2H-aluminum nitride, Ti-Y pair (Ti(Al)–Y(Al)), charge +1, atom: Y with 5 N at 2.15 to 2.96 Å, part of the defect by r2SCAN ΔSCF (remark: such values missed their lab check, which had only other elements) => Y 3d core-level binding energy shift relative to substitutional Y on the Al site in charge state 0 0.64 eV, initial-state contribution to the Y 3d core-level shift relative to substitutional Y on the Al site in charge state 0 0.68 eV, final-state contribution to the Y 3d core-level shift relative to Y on the Al site in charge state 0 -0.04 eV